Compound	Symmetry	System	Functional	Surface energy [J/m²]
GeLiSbTe$_{3}$	P3m1, trigonal	(11$\bar{2}$0)-oriented surface	r²SCAN+rVV10	0.47
NaO$_{8}$Ta$_{3}$	P2$_{1}$/c, monoclinic	(101)-oriented surface	r2SCAN meta-GGA	1.11
Li$_{5}$Sn$_{2}$	R$\bar{3}$m, rhombohedral	(10$\bar{1}$1)-oriented surface	r²SCAN+rVV10	0.70
C$_{5}$Nb$_{2}$Ta$_{4}$	C2/m, monoclinic	(10$\bar{1}$)-oriented surface	r2SCAN meta-GGA	1.97
Ag$_{2}$Au$_{3}$Zn$_{3}$	Immm, orthorhombic	(114)-oriented surface	r2SCAN meta-GGA	0.87
strontium nitride iodide (Sr$_{2}$NI)	R$\bar{3}$m, rhombohedral	(10$\bar{1}$7)-oriented surface	r²SCAN+rVV10	0.51
AsGa$_{3}$SeTe$_{2}$	Cm, monoclinic	(001)-oriented surface	r²SCAN+rVV10	0.59
NdNbO4	C2/c	(24-1) surface	r2SCAN meta-GGA	1.14
BaCuSeF	P4/nmm	(102) surface	r2SCAN meta-GGA	0.44
Bi(N3)3	P-1	(1-11) surface	r²SCAN+D4	0.31
CdCu$_{2}$SeSnTe$_{3}$	Cm, monoclinic	(010)-oriented surface	r2SCAN meta-GGA	0.46
HgZn2Se3	Cc	(010) surface	r2SCAN meta-GGA	0.30
CuMn$_{2}$Pd$_{5}$	I4/mmm, tetragonal	(001)-oriented surface	r2SCAN meta-GGA	1.72
CsNdTe$_{3}$Zn	Cmcm, orthorhombic	(041)-oriented surface	r²SCAN+rVV10	0.39
Lu2CoAl3	P63/mmc	(10-12) surface	r2SCAN meta-GGA	1.65
As$_{3}$SbSn$_{2}$Zn$_{2}$	C2, monoclinic	(010)-oriented surface	r²SCAN+rVV10	0.80